DFT results

Crystal, Symmetry, Case, Method, Remark, Result
"AlMe2Cl adsorbed on Si0.5Ge0.5(100)-(2×1), with one H on each dimer atom", -, associative (non-dissociative) adsorption at 0.82 nm⁻², RPBE-D3//r2SCAN+rVV10, "not checked against measurements; one random arrangement of the alloy; counts from the monomer, though the vapour can be largely dimers", "electronic adsorption energy ΔE_ads, exothermic negative -0.57 eV"
cubic TaH2, Fm-3m, -, rev-vdW-DF2, -, closest H–H separation 2.261 angstrom; shortest H-Ta interatomic distance 1.958 angstrom; closest Ta–Ta separation 3.197 angstrom
polar orthorhombic HfO2, Pca21, molybdenum substituting for hafnium, DD-RSH-CAM, -, ZPL energy for electron capture by the +1 charge state 4.14 eV; Franck–Condon shift for electron capture at charge +1 1.08 eV; mean phonon energy Eph for capture of an electron by the +1 charge state 81 meV; lower bound on the Huang–Rhys factor S for electron capture in charge state +1 13.3; configuration-coordinate crossing-point barrier for electron capture by the +1 charge state 2.17 eV; photoluminescence peak energy for radiative recombination of a conduction-band electron with the defect in charge state +1 3.06 eV
bare Cu(111) versus methylated amorphous SiO2 (SiOCH model) with 2.8 Si-CH3 per nm² and 1.4 OH per nm², -, "initial uptake of bis(ethylcyclopentadienyl)ruthenium after the inhibitor (dimethylamino)trimethylsilane (100 Pa; a layer with a one-molecule gap in each cell wherever it stays, which leaves SiOCH with none), precursor pressure at the surface 10 Pa", transition-state theory on rev-vdW-DF2//r2SCAN+rVV10 (no better than guessing on published processes), "this method missed its lab check on sticking probabilities; first steps on ideal surfaces, not a film's selectivity; one patch of a glass that a learned potential made; the limits are for a further step that takes 1 s or no time; the slab may have a lower form; this approach missed its lab check on selectivity; uptake on Cu(111) may be too high; uptake on SiOCH may be too high", "lower limit of log10 of the uptake-rate ratio Cu(111)/SiOCH at 150 °C 12.1; lower limit of log10 of the uptake-rate ratio Cu(111)/SiOCH at 250 °C 11.2; lower limit of log10 of the uptake-rate ratio Cu(111)/SiOCH at 350 °C 8.9; upper bound of log_10(r_Cu(111)/r_SiOCH), r = uptake rate, at 150 °C 17.2; upper bound of log_10(r_Cu(111)/r_SiOCH), r = uptake rate, at 250 °C 13.0; upper bound of log_10(r_Cu(111)/r_SiOCH), r = uptake rate, at 350 °C 10.4"
clean Ru(0001) surface, -, "surface Ru atom (bonded to H and 9 Ru; level with the adsorbate-free surface's top heavy atom; one of 2 alike) beside intact adsorbed Mo(NMe2)4, coverage = 0.99/nm2", r2SCAN ΔSCF on r2SCAN+rVV10 geometries, "its lab check passed, but had no case like this", "Ru 3d5/2 binding energy (referenced to the Fermi level, calibrated to one measured line) 279.66 eV; XPS chemical shift of Ru 3d5/2 from the substrate component -0.34 eV; Ru 3d5/2 BE shift from the substrate line (initial-state part only) -0.31 eV; final-state contribution to the Ru 3d5/2 core-level shift relative to the substrate peak -0.03 eV"
amorphous phase of InGaZnO4 (270 K/ps quench), -, "O atom (bonded to 1 In, 1 Ga and 1 Zn; 3.43 Å from the defect) at an O vacancy holding one H (charge +1; as H on metal; the missing O was bonded to 1 In, 1 Ga and 2 Zn; nearest metals Ga at 1.9 Å, Zn at 2.0 Å, In at 2.1 Å, Zn at 2.6 Å and Ga at 3.5 Å)", LAK on r2SCAN geometries, such values missed their lab check; a learned potential made the glass, nuclear quadrupole coupling constant C_Q of ¹⁷O 5.24 MHz
amorphous SiO2 with 4.1 OH/nm², -, "reaction O-[C2H6ClSi]* + Hf(NMe2)4 → O-Hf(NMe2)3* + [C2H6ClSi]NMe2 (Hf(NMe2)4 = tetrakis(dimethylamido)hafnium) at a full inhibitor layer of dichlorodimethylsilane (bound by SiMe2Cl2 + H* → SiC2H6Cl* + HCl; 2.8 per nm²), less one molecule per cell,, 1.45 nm² of surface per supercell", rev-vdW-DF2//r2SCAN+rVV10, "not checked against measurements; from a constrained structure, not a true saddle; one patch of a glass that a learned potential made; the slab has a lower form; the true top may be higher", ΔETS (vs. separated reactants) 0.20 eV; activation barrier from the adsorbed state 0.91 eV
gaseous MoO2HBr, -, -, PBE0-D3(BJ), -, molecular dipole moment 1.68 D; ε_HOMO -9.42 eV; theoretical ΔE_HOMO-LUMO 5.58 eV; E_ZPE 37.7 kJ mol⁻¹; S°_298 326 J/(mol K); harmonic wavenumber of the most intense infrared absorption 1035 cm-1
orthorhombic TiSi, Pnma, "slip on (101) with slip vector [010], 1.02 Å separation of the atomic planes across the slip cut, lattice constants a > c > b", RPBE on r2SCAN geometries, not checked against measurements, unstable stacking fault energy γ_usf with in-plane relaxation also allowed 1829 mJ/m²
N on S's site in free-standing monolayer MoS2 (2H) under 4% biaxial tension, -, -, rev-vdW-DF2, -, stable charge state at midgap Fermi level 0.00 e
Mg-for-Al substitution at the (21-30) 180° domain wall of wurtzite-structure AlN, -, "kinked IDB* (one kink per 2½ cells) advancing by kink motion, -2% biaxial strain in the plane normal to the polar axis, defect charge -1, wall area per defect 81 Å²", LDA on r2SCAN+rVV10 geometries, "not checked against measurements; a deeper place may be missing; uncorrected for its images' field, which can attract the wall", defect–domain-wall binding energy (positive = attractive) 0.043 eV
reaction Al(acac)Cl2* → AlCl2* + acac* on Al-terminated θ-CuAl2(001), -, acac: acetylacetonate, optB88-vdW//rev-vdW-DF2, the same calculation in rev-vdW-DF2 missed its lab check; an adsorbate has partly split; DFT didn't follow the whole path, "forward barrier Ea,fwd, referenced to the adsorbed reactant 1.07 eV"
wurtzite AlN with Y on 33.3% of the cation sites, -, "stress-free, one quasi-random Al32Y16N48 cell", r2SCAN+rVV10, -, effective coordination number of Al 3.9; average length of bonds to Al 1.922 angstrom; effective coordination number of Y 4.1; average length of bonds to Y 2.228 angstrom; effective coordination number of N 3.4; average length of bonds to N 1.967 angstrom
the gas-phase reaction AlH2(nPr) → AlH + C3H8, -, -, PBE0-D3(BJ), -, imaginary frequency of the transition state (absolute value) 979 cm-1; d(Al-H) of the breaking bond in the transition state 1.600 angstrom; d(Al-C) of the breaking bond in the transition state 2.323 angstrom; forming C-H bond length in the transition state 1.787 angstrom
rhombohedral Pb2ZrTiO6, R3m, "hydrogen substituting for oxygen, site 9b, coordination 1 Ti + 1 Zr, d_avg = 2.05 Å", r2SCAN with HSE06 band edges + a polaron self-interaction correction, a charge may not be stable; this method missed its lab check on levels, "ZPL energy for hole capture by the 0 charge state 3.23 eV; dFC (hole capture, initial charge state 0) 0.87 eV; average phonon energy for hole capture in charge state 0 78 meV; classical hole capture barrier (q = 0) 1.60 eV; free-to-bound emission linewidth at 300 K (hole capture in charge state 0) 0.64 eV"
"Si(100)-(2×1) with every dimer capped by one OH and one H, the OH groups aligned on one side of the row", -, "C atom (in CH3; bonded to 3 H, and to Si of the surface) of reacted AlMe3 (split into C2H7AlO (with OH from the slab, on O) and CH3 (on Si)), coverage = 0.85/nm2", r2SCAN+rVV10, other products may be lower, C–H bond length 1.09 angstrom; C(adsorbate)-Si(surface) bond distance 1.88 angstrom; height h above the top non-H atom of the adsorbate-free slab 0.3 angstrom
[Ni(HSO4)(H2O)5]⁺ dissolved in water, -, "octahedral, triplet, ligand bound by 1 sulfuryl O, protonated at sulfuryl O; ligand, in any protonation state: sulfate", B3LYP-D4/C-PCM with no outer waters, -, bond length from Ni to the ligand's sulfuryl O 2.091 Å; shortest nickel–water bond length 2.071 angstrom; Ni–H2O bond length (max) 2.124 angstrom
GaN, P63mc, "ordered alloy with In on 1 of 4 Ga sites, wurtzite structure, neutral Ga3InN4 cell of symmetry P3m1, In fills whole (0001) planes, in tension along [0001], other stresses relaxed", HSE06 on r2SCAN geometries, not checked against measurements; earlier instabilities weren't tested, ideal tensile strength (ITS) estimate at the critical strain from r2SCAN 33.0 GPa
amorphous In-Ga-Zn oxide (In:Ga:Zn = 1:1:2), -, "Ga atom (bonded to 4 O at 1.83 to 1.89 Å) (the higher in coupling of 2 such), defect-free, quenched sample 4", r2SCAN with semicore states, such values missed their lab check; a learned potential made the glass, ⁷¹Ga NMR quadrupolar coupling parameter C_Q 15.3 MHz
orthorhombic NbPdSi, Pnma, "relaxed using the r2SCAN functional, b the shortest axis and c the longest", LAK + Boltzmann transport with a constant relaxation time, the same calculation in r2SCAN missed its lab check on Hall coefficients for a constant mean free path, "ordinary Hall coefficient R0 at 295 K in a weak field parallel to a (negative for electron-like carriers) -4.22 ×10⁻¹⁰ m³/C; ordinary Hall coefficient R0 at 295 K in a weak field parallel to b (negative for electron-like carriers) -6.20 ×10⁻¹⁰ m³/C; low-field ordinary Hall coeff. (295 K, B ∥ c, n-type negative) -2.68 ×10⁻¹⁰ m³/C; orientationally averaged weak-field ordinary Hall coefficient at 295 K -4.37 ×10⁻¹⁰ m³/C"
parallel-stacked bilayer WS2 along the AbA BcB → AbA CaC sliding path, -, "8 GPa out-of-plane compression, bottom-to-top site notation, anions capitalized", rev-vdW-DF2, not checked against measurements; sensitive to the choice of valence shells, "shear domain-wall energy per unit length in the FK model 1.928 eV/nm; EDW (tensile wall, FK model) 3.063 eV/nm; domain wall (DW) width (tensile type, Frenkel-Kontorova estimate) 3.40 nm"
formation of the Mn(CO)2⁺/Br⁻ ion pair in electron collisions with free MnBr(CO)2 molecules, -, -, PBE0-D3(BJ)//ωB97X-D3(BJ), not checked against measurements, thermochemical threshold at 0 K 6.96 eV
amorphous In-Ga-Zn oxide (In:Ga:Zn = 5:1:3), -, "random atom, defect-free", LAK ΔSCF on r2SCAN geometries, not checked against measurements; a learned potential made the glass, "mean Ga 2p core-level binding-energy shift over 8 sites (relative to the Ga mean in the defect-free film) -0.04 eV; Ga 2p core-level binding energy shift relative to the Ga average in the defect-free film (minimum over 8 sites) -0.53 eV; shift in Ga 2p core-electron binding energy (ΔCEBE) from the Ga average of the film without defects, maximum of 8 sites 0.33 eV; 1σ width of the Ga 2p core-level shift (CLS) distribution for 8 sites 0.29 eV; mean In 3d core-level binding-energy shift over 8 sites (relative to the In mean in the defect-free film) -0.05 eV; In 3d core-level binding energy shift relative to the In average in the defect-free film (minimum over 8 sites) -0.23 eV"
bare TiN(100), -, "reaction [C4H9O3P]H* + MoCl5 → [C4H9O3P]MoCl4* + HCl at a full inhibitor layer of butylphosphonic acid (bound by BuPO3H2 → PC4H10O3* + ½ H2; 5.6 per nm²), less one molecule per cell,, 1.78 nm² cell, gas at 10 Pa", transition-state theory on optB88-vdW//r2SCAN+rVV10, not checked against measurements; an unconfirmed saddle; each molecule is taken to wait as the bound ion; with estimated vibrations, log10 of the fraction of impinging molecules that react at 400 °C -4.1
gas-phase reaction Co(MeCp)2 + H2 → Co(MeCp)H + MeCpH, -, -, PBE0-D3(BJ), not checked against measurements; a ground state's spin is unsure, enthalpy of reaction at 298 K 145.2 kJ mol⁻¹; ΔS_rxn at 298 K and 1 bar 88 J/(mol K)
gas-phase reaction Zn(C2H5)Br → ZnHBr + C2H4, -, -, r2SCAN-D4//PBE0-D3(BJ), the same calculation in ωB97M-V missed its lab check on main-group barriers, "one-step enthalpy of activation, 298 K 200.1 kJ mol⁻¹"
OH⁻ attack on a Hf(OH)3-OHf(OH)3 cluster representing HfO2 with Hf–O bond rupture in aqueous medium, -, "hydrolysis reaction, 4 additional explicit waters, etchant concentration 1 mol/L", PBE0-D3(BJ)/SMD//B3LYP-D4, "this method missed its lab check; includes the metal's uptake of water; the metal may hold too few waters; forms with a further bridge, which can be much lower, were left out", "G(reactant complex) − G(separated reactants) at 25 °C -89.5 kJ mol⁻¹; ΔG‡ (Hf–O cleavage, 25 °C, vs. separated reactants) -44.6 kJ mol⁻¹; Gibbs energy ΔG of the post-reactive complex relative to the reactants at infinite separation (25 °C) -72.6 kJ mol⁻¹"
HfF2Cl⁻ formation by electron attachment to gas-phase HfF3Cl with loss of a neutral fluorine atom, -, -, ωB97M-V//ωB97X-D3(BJ), not checked against measurements, thermochemical threshold at 0 K 5.62 eV
gaseous WH2Cl2, -, name: dichlorodihydridotungsten, ωB97M-V//ωB97X-D3(BJ), not checked against measurements, VIE 8.55 eV; AIE 8.24 eV; vertical electron affinity (VEA) 1.40 eV; EA_adiab 1.82 eV; vertical detachment energy of the anion 2.24 eV
hexagonal Ru2B3, P63/mmc, "grain-boundary-free, perfectly rough surfaces (p = 0), orientationally averaged", PBEsol + a Boltzmann size-effect model, not checked against measurements; its bulk resistivity comes from a calculation that missed its lab check, thin-film resistivity at 295 K and 5 nm thickness 20.7 micro-ohm cm; thin-film resistivity at 295 K and 10 nm thickness 13.5 micro-ohm cm; thin-film resistivity at 295 K and 20 nm thickness 9.57 micro-ohm cm; thin-film resistivity at 295 K and 50 nm thickness 7.07 micro-ohm cm
pristine MgO(100), -, "Zr atom (bonded to 4 N, and to O of the surface) of intact adsorbed Zr(NEtMe)4, coverage = 0.71/nm2", PBEsol ΔSCF on r2SCAN+rVV10 geometries, "its lab check passed, but had no case like this; its calibration, in a metal, may not carry over; less sure for a transition metal in a compound", "Zr 3d5/2 binding energy (referenced to the vacuum level of the adsorbate-free surface, calibrated to one measured line) 184.85 eV"
bixbyite (Ia-3) In2O3 with a hydroxylated (111) face carrying bridging OH at an areal density of 3.4 nm⁻², -, "C atom (in C6H18HfN3; bonded to 3 H and N; one of 6 alike) of the adsorbed product of the step O-H* + Hf(NMe2)4 → O-Hf(NMe2)3* + HNMe2, coverage = 0.56/nm2", HSE06 ΔSCF on r2SCAN+rVV10 geometries, not checked against measurements; the product may have lower forms, ΔEB(C 1s) vs. C bonded to 3 H and 1 N in Hf(NMe2)4(g) -1.44 eV